[DFT-r2SCAN] (100)-oriented RuYSi surface (P4/nmm, #129), thickness t = 10.4 Å: mean nearest-neighbour (NN) spacing = 2.555 angstrom, film thickness measured between the outermost atomic centers = 8.529 angstrom, minimum distance between any two atoms = 2.391 angstrom
[DFT-r2SCAN] Cu2Ni3Co2 (Cm, #8): enthalpy of formation = 0.0 eV atom⁻¹
[PET-MAD-S 1.6 (machine-learned potential)] Na2Cd2AsP (P-4m2): K_0 = 46 GPa
[DFT-PBEsol] (100)-oriented Tl3Cs2Cl5 surface (C2/m, #12), thickness t = 13.3 Å: surface energy per unit area = 0.2 J m-2
[DFT (LDA)] InGa3As4 (Pm), neutral As vacancy (site 3 of 4), 32-atom cell, from the pure elements (remark: doubtful: it includes the strain energy of another functional's geometry): E_form = 2.7 eV
[rMS-RPBEl] BaCaSb (P4/nmm), neutral Sb vacancy, 24-atom cell: near-Fermi-level density of states (DOS, window half-width ≈ 0.4 eV) = 1.150 states/eV per atom
[DFT-r2SCAN] Zn2MgSe3 (I-4m2, #119): CBM effective mass = 0.15 m_0
[PET-OMAD-S (machine-learned potential)] AlCu7 (Fm-3m, #225), neutral vacancy on the Cu sublattice (V_Cu) (next to 12 Cu), aluminum-rich, 32 atoms/cell: E_form = 1.0 eV
[DFT-HSE06] (100)-oriented BiSnAu2 surface (Pmmn, #59), thickness t = 6.6 Å: E_vac − E_F = 4.5 eV
[PET-MAD-S 1.6 (machine-learned potential)] (100)-oriented Ag2Pt5Mg surface (I4/mmm, #139), thickness t = 9.8 Å: surface energy per unit area = 1.7 J m-2
[HSE06+D3(BJ)] In4Pb3GeTe4 (Pm): calculated band-gap energy = 0.0 eV
[DFT-r2SCAN] Fe3CoNi (P4mm), (110) surface, 5.2 Å film: calculated band-gap energy = 0.0 eV
[r2SCAN+D3(BJ)] Ta5Ti2 (I4/mmm, #139), neutral interstitial C (C_i), tantalum-rich, 35 atoms/cell (remark: doubtful: the cell's symmetry or starting geometry may have kept it from a lower structure): E_form = -0.6 eV
[SevenNet-l3i5 (machine-learned potential)] In4Ni4Co4Zr3Hf (P-43m, #215): enthalpy of formation = -0.4 eV atom⁻¹
[DFT-r2SCAN] Zn8N4HF3 (C222, #21): CBM effective mass = 0.33 m_0
[HSEsol+SOC] (110)-oriented Cu2HfSc3 surface (P4/mmm, #123), thickness t = 6.8 Å: near-Fermi-level density of states (DOS, window half-width ≈ 0.2 eV) = 0.881 states/eV per atom
[DFT-HSE06] K2SiH6 (Fm-3m): calculated largest energy gap near the Fermi level = 3.093 eV, calculated energy gap between occupied and unoccupied states = 3.093 eV
[DFT-HSE06] CdInGaO4 (Cm), neutral In vacancy (6-fold site), 28-atom cell, from the pure elements (remark: doubtful: it includes the strain energy of another functional's geometry): E_form = 9.2 eV
[DFT-r2SCAN] ordered W0.4Mo0.6Se2, ultrathin sheet: E_vac − E_CBM = 3.9 eV
[DFT-r2SCAN] IrNb (Pmma, #51), Pt replacing Nb (Pt_Nb) (site 2 of 2), 1/12 substitution: near-Fermi-level density of states (DOS, window half-width ≈ 0.4 eV) = 0.704 states/eV per atom
[PET-MAD-S 1.6 (machine-learned potential)] Au4KFrP2 (I-4m2, #119), neutral vacancy on the Fr sublattice (V_Fr), 32-atom supercell, elemental reference states: E_form = 1.5 eV
[DFT-r2SCAN] SnPb2S2Se (Pm, #6), neutral vacancy on the Pb sublattice (V_Pb) (site 3 of 4), 24-atom host supercell: mean outward displacement of first-shell atoms from the defect site = 0.087 angstrom, maximum host-atom displacement = 0.544 angstrom
[DFT-PBEsol] Nb3AsS6 (P21/m): near-Fermi-level density of states (DOS, window half-width ≈ 0.4 eV) = 0.458 states/eV per atom
[DFT-r2SCAN] (110)-oriented Ni5Rh4Cr4 surface (I4/m, #87), thickness t = 6.5 Å: mean nearest-neighbour (NN) spacing = 2.463 angstrom, film thickness measured between the outermost atomic centers = 5.934 angstrom, minimum distance between any two atoms = 2.445 angstrom
[r2SCAN+D3(BJ)] Tl2O2ClBr (Pmm2, #25) (remark: doubtful): hole conductivity effective mass (directional harmonic mean) = 1.707 m_0
[DFT (LDA)] PdTi2Si2 (C2/m, #12): near-Fermi-level density of states (DOS, window half-width ≈ 0.4 eV) = 0.633 states/eV per atom
[DFT-HSE06] (100)-oriented SnGe4C surface (I-4m2, #119), H-passivated thin film, t = 5.7 Å: IP = 4.2 eV
[LAK] W (Im-3m): near-Fermi-level density of states (DOS, window half-width ≈ 0.4 eV) = 0.384 states/eV per atom
[SevenNet-l3i5+D3(BJ) (machine-learned potential)] CuSr2Sb (I4/mmm, #139): mean atomic volume = 29 Å³/atom
[MACE-MPA-0 (machine-learned potential)] Sc2Ge3S3Te3 (R3m), Mg substituting for Sc (3-fold site), 1 in 6 (remark: doubtful: it includes the strain energy of another functional's geometry): ΔE_sub = 1.0 eV
[r2SCAN+SOC] Ag3Au2 (R-3m, #166): mean atomic volume = 17 Å³/atom
[DFT-PBEsol] (001)-oriented Y3NdS6 surface (P2_1/m, #11), thickness t = 10.6 Å: largest on-site spin moment = 3.056 Bohr magnetons